First-principles data

DFT-PBEsol predicts that TiVO4 (Cmmm) (-1% uniaxial strain along [001]) has a magnetic moment of 0.17 μB/atom.
DFT-PBEsol gives ordered FeSn0.5Si0.5 (No. 187) (lattice parameters set to Fe2GeSi values) a magnetic moment of 0.55 μB/atom.
RPBE gives Pd3Ni4 (No. 166) (ferromagnetic) a magnetic moment of 0.50 μB/atom.
DFT (LDA) gives Fe2PtNi (Pmmm) (-1.6% biaxial strain in the (010) plane) a magnetic moment of 1.52 μB/atom.